Computed values

ZnMo$_{2}$Ti$_{3}$ (space group P4/mmm)
functional: DFT-HSE06
theoretical band gap: 0.00 eV